| compound | symmetry | theory | Abbe number (ν_d) | spread of the absorption onset energy E_onset between polarisations [eV] | IPA optical dielectric constant | maximum theoretical power conversion efficiency (PCE) of a solar absorber layer 500 nm thick [%] | α at λ = 589 nm [per μm] |
|---|---|---|---|---|---|---|---|
| Mg2RuH6 | Fm-3m | r2SCAN with independent particles and HSE06's gap | 31.6 | 0.00 | 4.74 | 0.0 | 0.00 |